Computed values

PET-OMAD-S (machine-learned potential) run on Cd2 Pb1 Se3 (space group Imm2, #44) finished: Γ-point frequency of the computational cell's topmost phonon branch = 181.4 cm⁻¹
HISS run on rhombohedral FeF₃ (remark: not the ground state) finished: Γ-point frequency of the computational cell's topmost phonon branch = 676.6 cm⁻¹, largest atomic spin magnetic moment = 4.366 μ_B; vs experiment: ordered moment = 4.45 μB (rhombohedral, for Fe, neutron diffraction)
SevenNet-0 (machine-learned potential) run on PbNbNO2 (space group I4cm) finished: Γ-point frequency of the computational cell's topmost phonon branch = 856.7 cm⁻¹
HSE06+D3 run on In3Ga3Se2STe3 (space group P1) finished: Γ-point frequency of the computational cell's topmost phonon branch = 303.0 cm⁻¹, enthalpy of mixing ΔH_mix from the Cm end members InGaSeTe and InGaSTe = -0.240 meV per atom
HSE06 run on Cd1 S1 Se3 Te2 Zn5 (space group Cm, #8) finished: Γ-point frequency of the computational cell's topmost phonon branch = 294.8 cm⁻¹, enthalpy of mixing ΔH_mix from the Cm end members CdZn₅SSe₅ and CdZn₅STe₅ = 12.05 meV per atom
PET-OMat-S+D3(BJ) (machine-learned potential) run on S1 Zn1 (space group R3̄m, #166) finished: Γ-point frequency of the computational cell's topmost phonon branch = 359.6 cm⁻¹
HSE06 run on In4 N1 Sb3 (space group Pmm2, #25) finished: Γ-point frequency of the computational cell's topmost phonon branch = 486.1 cm⁻¹
r2SCAN run on Li1 Na2 S2 Se2 V1 (space group P2, #3) finished: Γ-point frequency of the computational cell's topmost phonon branch = 502.2 cm⁻¹, enthalpy of mixing ΔH_mix from the Cmm2 end members Li₃VS₂Se₂ and Na₃VS₂Se₂ = -3.558 meV per atom
rVV10 run on I1 Sb1 Te1 (space group P2₁/m, #11) finished: Γ-point frequency of the computational cell's topmost phonon branch = 162.9 cm⁻¹
HSE06 run on Cl4 Cu2 Fe1 (space group I4̄2m, #121) finished: Γ-point frequency of the computational cell's topmost phonon branch = 325.4 cm⁻¹, largest atomic spin magnetic moment = 3.593 μ_B
r2SCAN run on C1 Ge5 Si1 Sn1 (space group Cm, #8) finished: Γ-point frequency of the computational cell's topmost phonon branch = 631.7 cm⁻¹, enthalpy of mixing ΔH_mix from the Cm end members SnSi₆C and SnGe₆C = 14.65 meV per atom
r2SCAN+D3(BJ) run on S1 Sb2 Se1 Te1 (space group P2/m, #10) finished: Γ-point frequency of the computational cell's topmost phonon branch = 218.7 cm⁻¹, enthalpy of mixing ΔH_mix from the R3̄m end members Sb₂STe₂ and Sb₂SSe₂ = 2.886 meV per atom
r2SCAN run on Ba1 In2 O4 (space group P6₃22, #182) finished: Γ-point frequency of the computational cell's topmost phonon branch = 829.2 cm⁻¹
PBEsol run on Mg1 Se1 Te4 Zn4 (space group I4̄, #82) finished: Γ-point frequency of the computational cell's topmost phonon branch = 256.4 cm⁻¹, enthalpy of mixing ΔH_mix from the I4̄ end members MgZn₄Se₅ and MgZn₄Te₅ = 17.41 meV per atom, harmonic mean of the directional hole effective masses = 0.228 m0
SevenNet-l3i5 (machine-learned potential) run on Br4 Cl1 Cs2 I1 Sn2 (space group Amm2, #38) finished: Γ-point frequency of the computational cell's topmost phonon branch = 166.1 cm⁻¹
optPBE-vdW run on Ag2HgSnS2TeSe (space group Cm) finished: Γ-point frequency of the computational cell's topmost phonon branch = 278.5 cm⁻¹